Formula & Space group & Method & Enthalpy of formation [eV/atom] \\
\hline
InPd4Mg2Sb & R-3m & r²SCAN & -0.66 \\
CaAgRuF6 & P42nm & r²SCAN & -2.46 \\
RbBaCrO4 & Pnma & r2SCAN+U & -2.45 \\
Zn3Cu8Ni & Pm & r²SCAN & -0.06 \\
InBi2AgS5 & Cmc21 & r²SCAN & -0.45 \\
Rb2LaCeTe4 & P2/m & r2SCAN+rVV10 & -1.70 \\
Zn3AuCa2 & Cm & r²SCAN & -0.48 \\
Y5Te & Cm & r²SCAN & -0.41 \\
PuZn2CsBr8 & R-3 & r2SCAN+U & -1.52 \\
MgK3Br6 & Cmc21 & r2SCAN+rVV10 & -1.62 \\
PdMgCa & Pnma & r²SCAN & -0.60 \\
Au3Pd13 & Amm2 & r²SCAN & -0.03 \\
Cu2GdCeO2Se2 & P4mm & r²SCAN & -2.15 \\
BiNa5Te4 & Immm & r2SCAN+rVV10 & -0.84 \\
LaPt2Al4 & Pnma & r²SCAN & -1.05 \\
Mn2Ho & Fd-3m & r²SCAN & -0.11 \\
Ni9SbAs2 & P4/mmm & r²SCAN & -0.10 \\
NiCo3Te8 & C2/m & r2SCAN+rVV10 & -0.20 \\
Ca8N4Se & F-43m & r²SCAN & -1.06 \\
PtRhFeV & Pmmm & r²SCAN & -0.48 \\
BaRhSbO6 & P312 & r²SCAN & -1.67 \\
RhNi2Ca4C5 & C2/m & r²SCAN & -0.28 \\
La8IrSn2 & C2/m & r²SCAN & -0.55 \\
Ru6V5Ti & Immm & r²SCAN & -0.39 \\